{"formula": "monoclinic SnGe₄O₉", "sg": "C2, No. 5", "xc": "DFT-HSE06", "computed maximum gap around the Fermi energy [eV]": 4.631, "computed highest occupied to lowest unoccupied eigenvalue gap [eV]": 4.631}
{"formula": "rhombohedral Te₄O₉", "sg": "R3̄, No. 148", "xc": "CAM-B3LYP", "computed maximum gap around the Fermi energy [eV]": 6.457, "computed highest occupied to lowest unoccupied eigenvalue gap [eV]": 6.457}
{"formula": "monoclinic Ag₂HgSnS₂Se₂", "sg": "C2, No. 5", "case": "Au_Ag, with 25% gold", "xc": "DFT-HSE06", "computed maximum gap around the Fermi energy [eV]": 1.176, "computed highest occupied to lowest unoccupied eigenvalue gap [eV]": 1.176}
{"formula": "cubic hafnium(IV) nitride", "sg": "I4̄3d, No. 220", "case": "Te_Hf, on 1 of 24 sublattice sites", "xc": "DFT (LDA)", "computed maximum gap around the Fermi energy [eV]": 1.046, "computed highest occupied to lowest unoccupied eigenvalue gap [eV]": 1.046, "measured": "undoped Hf3N4 (cubic Th3P4 type, I-43d): band gap 1.8 eV (nearly direct; spectroscopy combined with theory, soft X-ray spectroscopy)"}
{"formula": "ScInGa2N4", "sg": "R-3m", "case": "neutral Ga-on-In antisite, 32-atom cell", "xc": "WC", "computed maximum gap around the Fermi energy [eV]": 1.283, "computed highest occupied to lowest unoccupied eigenvalue gap [eV]": 1.283}
{"formula": "aluminum chloride", "case": "Sn_Al in a sheet, on 1 of 8 sublattice sites", "xc": "HISS", "computed maximum gap around the Fermi energy [eV]": 3.467, "computed highest occupied to lowest unoccupied eigenvalue gap [eV]": 1.341, "total magnetic moment per cell [μB]": 1, "maximum spin magnetic moment on a single atom [μB]": 0.330}
{"formula": "BaGe2P2", "sg": "P42mc", "xc": "DFT-PBEsol", "computed maximum gap around the Fermi energy [eV]": 0.374, "computed highest occupied to lowest unoccupied eigenvalue gap [eV]": 0.374}
{"formula": "monoclinic Hg₃Zn₁₂S₃AsSe₁₁", "sg": "Cm, No. 8", "xc": "DFT-PBEsol", "computed maximum gap around the Fermi energy [eV]": 0.321, "computed highest occupied to lowest unoccupied eigenvalue gap [eV]": 0.000}